Simulation summary

1. La2Co3As4 (lanthanum cobalt arsenide) (space group P-4m2, No. 115): r2SCAN + spin-orbit coupling magnetic anisotropy constant -0.018 MJ/m³, magnetic anisotropy energy -0.0063 meV per magnetic atom
2. Cr3Co3B4 (chromium cobalt boride) (space group Amm2, No. 38): r2SCAN + spin-orbit coupling magnetic anisotropy constant 0.18 MJ/m³, magnetic anisotropy energy 0.020 meV per magnetic atom, magnetic anisotropy field 1.3 T, magnetic hardness parameter 1.36, bound on the energy product 25 kJ/m³
3. WCoIr2 (space group Amm2): r2SCAN + spin-orbit coupling magnetic anisotropy constant 0.78 MJ/m³, magnetic anisotropy energy 0.27 meV per magnetic atom
4. MnSnS2 (manganese tin sulfide) (space group R-3m, No. 166): r2SCAN + spin-orbit coupling magnetic anisotropy constant -0.14 MJ/m³, magnetic anisotropy energy -0.077 meV per magnetic atom
5. TiMnGe (titanium manganese germanide) (space group P-62m, No. 189): r2SCAN + spin-orbit coupling magnetic anisotropy constant 0.12 MJ/m³, magnetic anisotropy energy 0.034 meV per magnetic atom, magnetic anisotropy field 0.45 T, magnetic hardness parameter 0.59, bound on the energy product 86 kJ/m³
6. YVS3 (yttrium vanadium sulfide) (space group Pnma, No. 62): r2SCAN + spin-orbit coupling magnetic anisotropy constant 0.030 MJ/m³, magnetic anisotropy energy 0.018 meV per magnetic atom
7. V2Co3Si (space group P63/mmc): r2SCAN + spin-orbit coupling magnetic anisotropy constant -0.31 MJ/m³, magnetic anisotropy energy -0.027 meV per magnetic atom
8. intermetallic Ni4Rh2Pt3 (space group C2/m, No. 12): r2SCAN + spin-orbit coupling magnetic anisotropy constant 1.65 MJ/m³, magnetic anisotropy energy 0.20 meV per magnetic atom, magnetic anisotropy field 6.3 T, magnetic hardness parameter 2.20, bound on the energy product 85 kJ/m³